{"formula": "hydroxylated α-Al2O3(0001), with 15.3 bridging OH per nm²", "case": "surface Al atom (bonded to 5 O; 1.3 Å below the adsorbate-free surface's top heavy atom) beside intact adsorbed SnBr4, coverage 0.73 per nm²", "xc": "r2SCAN+rVV10", "remark": "a bond of the surface opens", "min. Al-O bond distance [Å]": 1.81, "longest Al–O bond [Å]": 1.90}